Computed values

* GaF3(01-12) at its fivefold site, ligand transfer F* + SOCl2 → Cl* + SOFCl, which hands Cl to a top Ga atom (originally bonded to 5 F), lateral cell area of 2.01 nm²: rev-vdW-DF2//r2SCAN+rVV10 (remark: r2SCAN+rVV10 missed its lab check on barriers; a more strongly bound state lies off this path; the barrier may be largely the molecule's release from another site; the ligand ends on another atom) overall barrier (largest rise from any state to a later one, desorption included) 0.88 eV
* amorphous indium gallium oxide with an atomic In:Ga ratio of 1:5, O atom (bonded to 3 Ga; 2.82 Å from the defect) at an O vacancy with one H 2.2 Å away (charge -1; as H on metal; the missing O was bonded to 3 Ga; the metals nearest to the vacant site are Ga at 1.5 Å, Ga at 1.6 Å, Ga at 2.2 Å, In at 3.2 Å and Ga at 3.4 Å): LAK on r2SCAN geometries (remark: such values missed their lab check; a learned potential made the glass; metals trap two of the electrons, and in HSE06 such forms are almost never as stable as charge +1) quadrupole coupling C_Q of ¹⁷O 4.57 MHz
* rhombohedral YOF [R-3m], Au on Y's site: r²SCAN (remark: this charge state isn't settled) Bader charge of the Au atom (defect charge +4) 1.50 e, Bader charge of the Au atom (defect charge +3) 1.49 e, Bader charge of the Au atom (defect charge +1) 1.21 e
* hydrogen interstitial (H_i) in the vicinity of the Si(001)–SiO2 interface (structural model 2), 1.1 Å into the Si from interface 1, bonded to 2 Si at charge +1, bonded to 1 Si at charge -1: HSE (remark: one site in one model; includes a wider rearrangement of the stack; its depth differs with its charge; this method missed its lab check) transition level above valence band of Si (+1/-1) 0.77 eV, transition level below conduction band of Si (+1/-1) 0.35 eV, transition level above valence band of amorphous SiO2 (+1/-1) 4.54 eV, transition level below conduction band of amorphous SiO2 (+1/-1) 2.93 eV
* Ge(100)-(2×1), with one H on each dimer atom, etch step F2(g) → F (on a further Ge) + F (on the site's own Ge), with none of the surface's bonds parted, though Ge-Ge is stretched to 3.0 Å (the first reaction of F2 near the Ge-Ge back bond of (*Ge)2GeF2; once the site has reacted with 1 HF), 1.28 nm² cell: r2SCAN+rVV10 (remark: its k-points omit Γ, so the gap may be too wide) calculated gap of the thin slab with its surface states (before the step) 1.46 eV, calculated gap of the thin slab with its surface states (with the products adsorbed) 0.30 eV
* one Pt atom on suspended single-layer 1H-TaS2 containing one Ta vacancy: r2SCAN+rVV10 on rev-vdW-DF2 geometries (remark: not checked against measurements; leaving the opening costs more; noisy, as this method makes the sheet falsely magnetic) barrier to pass through the sheet from its deepest site 0.26 eV
* amorphous gallium zinc oxide with an atomic Ga:Zn ratio of 2:1, Zn atom (bonded to 3 O and 1 H; to 4 O without the defect; 1.67 Å from the defect) at interstitial H (charge -1; as H on metal; nearest metals Zn at 1.6 Å, Zn at 1.7 Å, Zn at 2.8 Å, Ga at 3.0 Å and Zn at 3.1 Å): HSE06 on r2SCAN geometries (remark: such values missed their lab check; a learned potential made the glass; usually not the lowest form at this charge; the sign means little, as η is near 1) quadrupole coupling C_Q of ⁶⁷Zn -19.7 MHz
* clean Al(111), C atom (in C3H9Pt; bonded to 3 H and Pt; C-Pt 2.13 Å; one of 2 alike) of reacted Pt(MeCp)Me3 (split into C3H9Pt (on Al) and C6H7 (on Al)), adsorption density 0.91 nm⁻²: RPBE ΔSCF on r2SCAN+rVV10 geometries (remark: its lab check passed, but had no case like this; other products may be lower) core-level C 1s binding energy (from the Fermi level, calibrated to one measured line) 283.49 eV
* V_O with added N near the a-ZrO2/a-Al2O3 interface, 0.1 Å deep in a-Al2O3, measured from interface 1: r²SCAN (remark: one site in one model; the defect moves or rebonds away from this site; a lower structure may be missing; includes a wider rearrangement of the stack; not checked against measurements) binding energy (positive if bound) relative to a free N atom (Fermi level at mid-gap of amorphous ZrO2) 2.82 eV
* reaction Ir(C2H4)2(Cp)* → Ir(C2H4)(Cp)* + C2H4* on Ir(211) precovered with 4.4 CO per nm², simulation cell of 1.82 nm² in the surface plane: optB88-vdW//rev-vdW-DF2 (remark: the same calculation in rev-vdW-DF2 missed its lab check on clean surfaces' barriers; an adsorbate's ring lies on the surface, and has nearly left its metal; the barrier may be far too high, as the path may not begin at the reactant's lowest pose) activation barrier from the adsorbed reactant 0.93 eV, reverse activation barrier from the separately adsorbed products 2.07 eV
* intermediate of the gas-phase ligand exchange Mo(N(CH3)2)4 + SiH2I2 → Mo(N(CH3)2)3I + SiH2IN(CH3)2, singlet state, old and new bonds both present: ωB97M-V//ωB97X-D3(BJ) (ωB97X-V for some structures) (remark: not checked against measurements) enthalpy at 298 K relative to the separated reactants -10.6 kJ/mol
* Pt [Fm-3m], interstitial Br, most stable site, Br next to 4 Pt: r²SCAN (remark: run without spin, though r2SCAN would give the crystal moments) Bader charge of Br 0.24 e, Bader volume of Br 12.9 Å³
* InP, defect pair of Be at the In position and Sn at the In position, charge 0, atom: P with 1 Be at 2.30 Å, 1 Sn at 2.54 Å and 2 In at 2.60 Å, 2.3 Å from the defect: r²SCAN Bader charge of P (ground state) -0.98 e, change in the Bader charge of P (from the perfect crystal) -0.16 e
* HfCp(NMe2)3 on bare Cu(100), coverage 0.99 × 10¹⁴ cm⁻², molecular state: r2SCAN+rVV10 net Bader charge on the adsorbate -0.06 e, work function change on adsorption -1.72 eV
* GeH2(OH)-GeH3 germanium cluster model with its Ge-Ge bond oxidized by H2O2 and HF in aqueous solution, stepwise oxidation by 1 molar preassociated etchant with 3 added explicit waters: ωB97M-V/SMD//B3LYP-D4 (remark: this method missed its lab check; the change with temperature is unreliable; probably too high, as this functional overestimates saddles with a long O-O bond; ωB97M-V's barriers for Ge and SiGe are far above those from measured etch rates) Gibbs energy barrier at 80 °C (largest rise from the reactants or any minimum reached first) 132.7 kJ/mol, log10 of the Eyring rate per bond in s⁻¹ (80 °C, 1 mol/L of preassociated etchant) -6.8
* amorphous indium zinc oxide with an atomic In:Zn ratio of 1:2, H atom (of a hydroxyl; nearest O at 0.986 and 1.74 Å; its O has Zn at 1.99 Å (which has 4 O), Zn at 2.03 Å (4 O), Zn at 2.12 Å (6 O)) at interstitial H (charge +1; as a hydroxyl; nearest metals Zn at 2.3 Å, Zn at 2.4 Å, In at 2.5 Å, Zn at 2.5 Å and Zn at 2.6 Å): LAK on r2SCAN geometries (remark: such values missed their lab check, which had only other elements; a learned potential made the glass) quadrupole coupling C_Q of ²H 0.221 MHz, field-gradient asymmetry η 0.05
* Ti2AlN [#194], one O atom captured by the Al monovacancy, O coordinated by 3 Ti: r2SCAN+rVV10 on rescaled r2SCAN geometries (remark: not checked against measurements) binding energy of interstitial O to the vacancy (positive if they attract, without zero-point energy) 0.72 eV, binding energy of interstitial O to the vacancy (positive if they attract, with zero-point energy from r2SCAN) 0.72 eV
* 3C-SiC [#216], Pd at the Si position, charge state +2: PBEsol (partly with r2SCAN force constants) + T-matrix (remark: not checked against measurements; the defect's scattering is probably a little low; a charged defect's resonance can depend on the cell's size; from a small supercell, whose images affect the defect strongly) lowest resonant phonon-scattering frequency (sharp or broad, from the scattering phase shifts) 4.1 THz
* pristine IrO2(110) surface, etch step CCl4(g) → CCl3 (on 1 Ir) + Cl (on 1 Ir), where the CCl3 is held only through its Cl, with no bond from its C to the surface (CCl4 breaking its C-Cl bond), lateral cell area of 1.20 nm²: rev-vdW-DF2//r2SCAN+rVV10 (remark: not checked against measurements; a far lower form of the product probably exists; its electronic state is in doubt) reaction energy (from the separated reactants to the product) -1.42 eV
* Ti–O bond scission in Ti(OH)3-OTi(OH)3, a molecular model of TiO2, via acidic hydrolysis with H3O⁺ in water, 2 additional explicit water molecules, 1 M etchant, hydrolysis: PBE0-D3(BJ)/SMD//B3LYP-D4 (remark: this method missed its lab check; includes the metal's uptake of water; the metal may hold too few waters; forms with a further bridge, which can be much lower, were left out) Gibbs energy of the reactant complex relative to the separated reactants (25 °C) -16.6 kJ/mol, Gibbs energy of the transition state relative to the separated reactants (Ti-O breaks, 25 °C) 21.4 kJ/mol, Gibbs energy of the product complex relative to the separated reactants (25 °C) 16.0 kJ/mol
* thermal ALD of MoSi2 from MoCl4 followed by SiH4 and then H2 on the Si-terminated h-MoSi2(10-11) surface, doses: 10 Pa for 2 s then 100 Pa for 10 s then 100 Pa for 10 s, with 5 s purges: a mean-field microkinetic model on rev-vdW-DF2 (worse than guessing on published processes) (remark: this model missed its lab check; some by-products' volatility is assumed; saturation is unsure, as dense layers rebuild the surface; self-limited growth; the amount may depend on the film's assumed reach) net Mo growth per cycle (300 °C) 14 atoms/nm², net Si growth per cycle (300 °C) 27 atoms/nm², net Mo growth per cycle (400 °C) 16 atoms/nm², net Si growth per cycle (400 °C) 32 atoms/nm²
* GeO2 on Ge(001), Ge atom (bonded to 4 O at 1.72 to 1.89 Å; 2.3 Å from the defect's centre; 2.2 Å into the amorphous GeO2 from the interface) at interstitial H (charge +1; 0.1 Å into the amorphous GeO2 from the interface) in a stack: r2SCAN ΔSCF on HSE06 geometries (remark: atoms' shifts narrowly missed their lab check; one small model of the interface; a final state kept from drawing electrons into an empty level; includes this model's interface dipole) core-level Ge 2p binding-energy shift (relative to the mean line inside the Ge without the defect) 3.01 eV
* reaction RhCl(CO)2* → RhCl(CO)* + CO* on Si-terminated MnP-type RhSi(011) (axes b < a < c) precovered with 20.2 Rh per nm², simulation cell of 1.58 nm² in the surface plane: harmonic transition-state theory on RPBE//rev-vdW-DF2 (remark: the surface itself rearranges; an adsorbed state may be short-lived; it may split as it lands; may be too fast, as any rise to the separated fragments isn't counted) log10 of the forward rate constant in s⁻¹ (200 °C) 11.4, log10 of the forward rate constant in s⁻¹ (300 °C) 11.6, log10 of the forward rate constant in s⁻¹ (400 °C) 11.8
* the reaction SiH3CH3* → CH3* + SiH3* on Si-terminated NbSi2(10-12) precovered with 13.7 Si per nm², 1.53 nm² cell: harmonic transition-state theory on optB88-vdW//rev-vdW-DF2 (remark: the same calculation in rev-vdW-DF2 missed its lab check on clean surfaces' barriers; the surface itself rearranges; the layer rearranges into a higher form than its reference, and a lower one may exist; the layer has a lower arrangement that the search missed) log10 of the backward rate constant in s⁻¹ (300 °C, per site at unit coverages) -11.5
* ZnO [#186], WZ, [10-10] compression, other σ_ij = 0: r²SCAN shortest Zn-O distance (among the unstrained crystal's neighbours, at the highest stress) 1.97 Å, longest Zn-O distance (among the unstrained crystal's neighbours, at the highest stress) 1.98 Å
* initially bare Mo(100), after adsorbing 1.3 Br per nm², 0.79 nm² cell: rev-vdW-DF2//r2SCAN+rVV10 (remark: a rebuilt layer, which a real surface needn't reach; r2SCAN+rVV10 missed its lab check on level shifts; r2SCAN+rVV10's magnetism here may be an artefact) work function 4.32 eV, change in work function from the unmodified surface -0.04 eV
* Pd2Al3 [#164], defect pair of an interstitial O atom and a missing Al atom, Al vacancy on the 2d site: LAK + defect scattering theory (remark: not checked against measurements; only metastable, as the same atoms are lower as a pair) residual resistivity in the dilute limit (averaged over directions) 27.9 μΩ cm per at.%
* non-crystalline In–Ga–Zn oxide with [In]:[Ga]:[Zn] = 3:2:1, O atom (bonded to 3 In and 1 Zn; to 3 In without the defect; 2.51 Å from the defect) at an O vacancy holding one H (charge -1; as H on metal; the missing O was bonded to 1 In, 1 Ga and 1 Zn; nearest metals Zn at 1.9 Å, Ga at 1.9 Å, In at 2.2 Å, Ga at 3.2 Å and In at 3.7 Å): r²SCAN (remark: not checked against measurements; a learned potential made the glass; metals trap two of the electrons, and in HSE06 such forms are almost never as stable as charge +1; without the cell's charged background, about 0.2 eV higher per unit of positive charge; with the core hole its sign may differ) initial-state O 1s binding-energy shift (relative to its element's mean in the defect-free film) -0.31 eV, initial-state O 1s binding-energy shift (relative to the same atom without the defect) 0.02 eV
* atomic H on Al-terminated RuAl(100) with 20.5 H per nm² preadsorbed, simulation cell of 1.07 nm² in the surface plane: RPBE//rev-vdW-DF2 (remark: the same calculation in rev-vdW-DF2 missed its lab check on clean surfaces) formation energy (against H2(g)) 0.03 eV, change in adsorption energy from the clean surface (positive if weaker) 0.20 eV
* P-doped Σ11 (113)[1-10] symmetric tilt grain boundary in fcc Ag, solute swapped for an Ag atom 2.5 Å from the plane of the boundary, one per 0.70 nm² of boundary area: r²SCAN (remark: this method missed its lab check) segregation energy from a substitutional site in bulk Ag (negative if bound) 0.08 eV
* HfC [Fm-3m], Li migration by the interstitial mechanism: optB86b-vdW on r2SCAN geometries (remark: not checked against measurements) migration barrier (in all three dimensions) 1.58 eV, solution energy at the highest saddle (against bulk Li) 5.18 eV
* HfO2(-111) (monoclinic, fluorinated surface, 18.3 F/nm²), reaction Hf(N2H4)* + N2H4(g) → Hf(N2H4)2* at a top Hf atom (originally bonded to 6 F; already out on the surface, 6.3 Å from its lattice site), on a reconstructed surface, cell area 1.31 nm²: rev-vdW-DF2//r2SCAN+rVV10 (remark: not checked against measurements; the surface has many rebuilt forms, and lower ones may exist; the surface is metastable, as it has a lower form) reaction energy of the ligand's uptake -1.74 eV